| compound | system | functional | remark | result |
|---|---|---|---|---|
| the gas-phase protolysis Rh(EtCp)(chd) + N2H4 → Rh(NH2NH)(chd) + EtCpH | EtCpH: 1-ethylcyclopentadiene, chd: 1,3-cyclohexadiene | transition-state theory with Eckart tunneling on ωB97M-V//ωB97X-D3(BJ) | this method missed its lab check on rates | log₁₀ of the rate coefficient in cm³ molecule⁻¹ s⁻¹ at 100 °C in the high-pressure limit -37.4; log₁₀ of the rate coefficient in cm³ molecule⁻¹ s⁻¹ at 200 °C in the high-pressure limit -32.6; log₁₀ of the rate coefficient in cm³ molecule⁻¹ s⁻¹ at 300 °C in the high-pressure limit -29.4; log₁₀ of the rate coefficient in cm³ molecule⁻¹ s⁻¹ at 400 °C in the high-pressure limit -27.1 |
| the gas-phase abstraction Ru(chd)(CO)3 + O → Ru(cyclo[CH2CHCHCHCHCH])(CO)3 + OH | chd: 1,3-cyclohexadiene | transition-state theory with Eckart tunneling on PBE0-D3(BJ)//ωB97X-D3(BJ) | not checked against measurements; in ωB97M-V at 300 °C it's limited by collisions, so only an upper bound; a far lower saddle may exist; overstated, as the saddle lies below the reactants; the pair may be trapped as a complex; a second search found a slower path, over a saddle | log₁₀ of the rate coefficient in cm³ molecule⁻¹ s⁻¹ at 100 °C in the high-pressure limit -9.2; log₁₀ of the rate coefficient in cm³ molecule⁻¹ s⁻¹ at 200 °C in the high-pressure limit -9.2; log₁₀ of the rate coefficient in cm³ molecule⁻¹ s⁻¹ at 300 °C in the high-pressure limit -9.2; log₁₀ of the rate coefficient in cm³ molecule⁻¹ s⁻¹ at 400 °C in the high-pressure limit -9.1 |
| gas-phase abstraction channel Co(tmeda)Cl2 + OH → Co(CH3N(CH2)CH2CH2N(CH3)CH3)Cl2 + H2O | tmeda: tetramethylethylenediamine | transition-state theory with Eckart tunneling on PBE0-D3(BJ)//ωB97X-D3(BJ) | not checked against measurements; spin-contaminated; a far lower saddle may exist; overstated, as the saddle lies below the reactants | log₁₀ of the rate coefficient in cm³ molecule⁻¹ s⁻¹ at 100 °C in the high-pressure limit -9.3; log₁₀ of the rate coefficient in cm³ molecule⁻¹ s⁻¹ at 200 °C in the high-pressure limit -9.3; log₁₀ of the rate coefficient in cm³ molecule⁻¹ s⁻¹ at 300 °C in the high-pressure limit -9.5; log₁₀ of the rate coefficient in cm³ molecule⁻¹ s⁻¹ at 400 °C in the high-pressure limit -9.9 |
| gas-phase insertion reaction of SiHCl with AlF3 giving Al(SiHClF)F2 | - | transition-state theory with Eckart tunneling on CCSD(T)//ωB97X-D3(BJ) | the same calculation in ωB97M-V missed its lab check on rates; in ωB97M-V at 300 °C it's limited by collisions, so only an upper bound; overstated, as the saddle lies below the reactants; may be far slower at low pressure | log₁₀ of the rate coefficient in cm³ molecule⁻¹ s⁻¹ at 100 °C in the high-pressure limit -9.4; log₁₀ of the rate coefficient in cm³ molecule⁻¹ s⁻¹ at 200 °C in the high-pressure limit -9.4; log₁₀ of the rate coefficient in cm³ molecule⁻¹ s⁻¹ at 300 °C in the high-pressure limit -9.4; log₁₀ of the rate coefficient in cm³ molecule⁻¹ s⁻¹ at 400 °C in the high-pressure limit -9.4 |
| the gas-phase reaction MoO2Br2 + Si(OH)3(Si(OH)3) → MoO2(Si(OH)3)Br + SiBr(OH)3 | second reactant: a molecular model of an oxygen vacancy, which is an Si-Si bond; surface modeled: silica | transition-state theory with Eckart tunneling on PBE0-D3(BJ)//ωB97X-D3(BJ) (ωB97X-V for some structures) | not checked against measurements; another of the model's groups binds in the highest saddle, which may lie too low; a far lower saddle may exist; another path may be far faster | log₁₀ of the rate coefficient in cm³ molecule⁻¹ s⁻¹ at 100 °C in the high-pressure limit -29.5; log₁₀ of the rate coefficient in cm³ molecule⁻¹ s⁻¹ at 200 °C in the high-pressure limit -26.9; log₁₀ of the rate coefficient in cm³ molecule⁻¹ s⁻¹ at 300 °C in the high-pressure limit -25.2; log₁₀ of the rate coefficient in cm³ molecule⁻¹ s⁻¹ at 400 °C in the high-pressure limit -24.0 |
| gas-phase proton-transfer reaction MoClF5 + HCl → MoCl2F4 + HF | - | transition-state theory with Eckart tunneling on CCSD(T)//ωB97X-D3(BJ) | the same calculation in ωB97M-V missed its lab check on rates; its basis overbinds saddles with such heavy atoms, so the barrier is probably too low | log₁₀ of the rate coefficient in cm³ molecule⁻¹ s⁻¹ at 100 °C in the high-pressure limit -26.8; log₁₀ of the rate coefficient in cm³ molecule⁻¹ s⁻¹ at 200 °C in the high-pressure limit -23.9; log₁₀ of the rate coefficient in cm³ molecule⁻¹ s⁻¹ at 300 °C in the high-pressure limit -22.0; log₁₀ of the rate coefficient in cm³ molecule⁻¹ s⁻¹ at 400 °C in the high-pressure limit -20.7 |
| gas-phase addition MoO2Br2 + SiH3N(CH3)2 → MoO(N(CH3)2)(SiH3O)Br2 | - | transition-state theory with Eckart tunneling on PW6B95-D3(BJ)//ωB97X-D3(BJ) | not checked against measurements; may be far slower at low pressure | log₁₀ of the rate coefficient in cm³ molecule⁻¹ s⁻¹ at 100 °C in the high-pressure limit -18.6; log₁₀ of the rate coefficient in cm³ molecule⁻¹ s⁻¹ at 200 °C in the high-pressure limit -18.1; log₁₀ of the rate coefficient in cm³ molecule⁻¹ s⁻¹ at 300 °C in the high-pressure limit -17.8; log₁₀ of the rate coefficient in cm³ molecule⁻¹ s⁻¹ at 400 °C in the high-pressure limit -17.6 |
| vapor-phase ligand metathesis of SiH2I2 with Ga(CH3)3 giving SiHI2CH3 and GaH(CH3)2 | - | transition-state theory with Eckart tunneling on CCSD(T)//ωB97X-D3(BJ) | not checked against measurements; its basis overbinds saddles with such heavy atoms, so the barrier is probably too low | log₁₀ of the rate coefficient in cm³ molecule⁻¹ s⁻¹ at 100 °C in the high-pressure limit -27.2; log₁₀ of the rate coefficient in cm³ molecule⁻¹ s⁻¹ at 200 °C in the high-pressure limit -24.7; log₁₀ of the rate coefficient in cm³ molecule⁻¹ s⁻¹ at 300 °C in the high-pressure limit -23.1; log₁₀ of the rate coefficient in cm³ molecule⁻¹ s⁻¹ at 400 °C in the high-pressure limit -21.9 |
| gas-phase proton-transfer reaction Ga(CH3)3 + CH3SH → Ga(CH3S)(CH3)2 + CH4 | - | transition-state theory with Eckart tunneling on PBE0-D3(BJ)//ωB97X-D3(BJ) | the same calculation in ωB97M-V missed its lab check on rates | log₁₀ of the rate coefficient in cm³ molecule⁻¹ s⁻¹ at 100 °C in the high-pressure limit -18.0; log₁₀ of the rate coefficient in cm³ molecule⁻¹ s⁻¹ at 200 °C in the high-pressure limit -17.2; log₁₀ of the rate coefficient in cm³ molecule⁻¹ s⁻¹ at 300 °C in the high-pressure limit -16.6; log₁₀ of the rate coefficient in cm³ molecule⁻¹ s⁻¹ at 400 °C in the high-pressure limit -16.2 |
| gas-phase reaction Mo(MeCp)(CO)(NO) + SiF(OH)(OSiH3)2 → MoH(OSiF(OSiH3)2)(MeCp)(CO)(NO) | second reactant: a molecular model of a silanol beside a fluoride; surface modeled: silica | transition-state theory with Eckart tunneling on ωB97M-V//ωB97X-D3(BJ) | not checked against measurements; overstated, as the saddle lies below the reactants | log₁₀ of the rate coefficient in cm³ molecule⁻¹ s⁻¹ at 100 °C in the high-pressure limit -14.3; log₁₀ of the rate coefficient in cm³ molecule⁻¹ s⁻¹ at 200 °C in the high-pressure limit -15.0; log₁₀ of the rate coefficient in cm³ molecule⁻¹ s⁻¹ at 300 °C in the high-pressure limit -15.5; log₁₀ of the rate coefficient in cm³ molecule⁻¹ s⁻¹ at 400 °C in the high-pressure limit -15.8 |
| gas-phase protolysis Sc(Me-amd)Cp2 + HCl → Sc(Me-amd)CpCl + CpH | Me-amd: N,N'-dimethylacetamidinate | transition-state theory with Eckart tunneling on PW6B95-D3(BJ)//ωB97X-D3(BJ) | the same calculation in ωB97M-V missed its lab check on rates; a lower saddle may exist | log₁₀ of the rate coefficient in cm³ molecule⁻¹ s⁻¹ at 100 °C in the high-pressure limit -18.5; log₁₀ of the rate coefficient in cm³ molecule⁻¹ s⁻¹ at 200 °C in the high-pressure limit -17.6; log₁₀ of the rate coefficient in cm³ molecule⁻¹ s⁻¹ at 300 °C in the high-pressure limit -16.9; log₁₀ of the rate coefficient in cm³ molecule⁻¹ s⁻¹ at 400 °C in the high-pressure limit -16.4 |
| gas-phase proton-transfer reaction Ga(CH3)(OH)2 + H2O → Ga(OH)3 + CH4 | - | transition-state theory with Eckart tunneling on CCSD(T)//ωB97X-D3(BJ) | the same calculation in ωB97M-V missed its lab check on rates; its basis overbinds saddles with such heavy atoms, so the barrier is probably too low | log₁₀ of the rate coefficient in cm³ molecule⁻¹ s⁻¹ at 100 °C in the high-pressure limit -23.7; log₁₀ of the rate coefficient in cm³ molecule⁻¹ s⁻¹ at 200 °C in the high-pressure limit -21.7; log₁₀ of the rate coefficient in cm³ molecule⁻¹ s⁻¹ at 300 °C in the high-pressure limit -20.2; log₁₀ of the rate coefficient in cm³ molecule⁻¹ s⁻¹ at 400 °C in the high-pressure limit -19.1 |
| gas-phase proton-transfer reaction Ti(NH2)2Cl2 + NH3 → Ti(NH2)3Cl + HCl | - | transition-state theory with Eckart tunneling on r2SCAN-D4//ωB97X-D3(BJ) | the same calculation in ωB97M-V missed its lab check on rates | log₁₀ of the rate coefficient in cm³ molecule⁻¹ s⁻¹ at 100 °C in the high-pressure limit -21.7; log₁₀ of the rate coefficient in cm³ molecule⁻¹ s⁻¹ at 200 °C in the high-pressure limit -19.5; log₁₀ of the rate coefficient in cm³ molecule⁻¹ s⁻¹ at 300 °C in the high-pressure limit -18.4; log₁₀ of the rate coefficient in cm³ molecule⁻¹ s⁻¹ at 400 °C in the high-pressure limit -17.6 |
| gas-phase protolysis PtH(MeCp)(CH3)2 + H2 → PtH2(MeCp)(CH3) + CH4 | - | transition-state theory with Eckart tunneling on ωB97M-V//ωB97X-D3(BJ) | this method missed its lab check on rates; part of the path wasn't followed, so the barrier may be higher | log₁₀ of the rate coefficient in cm³ molecule⁻¹ s⁻¹ at 100 °C in the high-pressure limit -38.4; log₁₀ of the rate coefficient in cm³ molecule⁻¹ s⁻¹ at 200 °C in the high-pressure limit -32.8; log₁₀ of the rate coefficient in cm³ molecule⁻¹ s⁻¹ at 300 °C in the high-pressure limit -29.2; log₁₀ of the rate coefficient in cm³ molecule⁻¹ s⁻¹ at 400 °C in the high-pressure limit -26.6 |
| the gas-phase oxidative addition MoBr4 + H2O → MoH(OH)Br4 | - | transition-state theory with Eckart tunneling on PBE0-D3(BJ)//ωB97X-D3(BJ) | the same calculation in ωB97M-V missed its lab check on rates; a lower saddle may exist; needs a change of spin, so may be far slower; another path, which needs no crossing of spins, may set the rate; may be far slower at low pressure | log10 of the high-pressure-limit rate constant (cm³ molecule⁻¹ s⁻¹) for the singlet pathway at 100 °C -41.9; log10 of the high-pressure-limit rate constant (cm³ molecule⁻¹ s⁻¹) for the singlet pathway at 200 °C -35.8; log10 of the high-pressure-limit rate constant (cm³ molecule⁻¹ s⁻¹) for the singlet pathway at 300 °C -31.8; log10 of the high-pressure-limit rate constant (cm³ molecule⁻¹ s⁻¹) for the singlet pathway at 400 °C -29.0 |
| bimolecular oxidative-addition reaction between PtCl2(CO)2(g) and SiHCl3(g) producing PtH(SiCl3)Cl2(CO)2(g) | - | transition-state theory with Eckart tunneling on CCSD(T)//ωB97X-D3(BJ) | the same calculation in ωB97M-V missed its lab check on rates; may be far slower at low pressure; its basis overbinds saddles with such heavy atoms, so the barrier is probably too low | log₁₀ of the rate coefficient in cm³ molecule⁻¹ s⁻¹ at 100 °C in the high-pressure limit -30.1; log₁₀ of the rate coefficient in cm³ molecule⁻¹ s⁻¹ at 200 °C in the high-pressure limit -26.9; log₁₀ of the rate coefficient in cm³ molecule⁻¹ s⁻¹ at 300 °C in the high-pressure limit -24.7; log₁₀ of the rate coefficient in cm³ molecule⁻¹ s⁻¹ at 400 °C in the high-pressure limit -23.3 |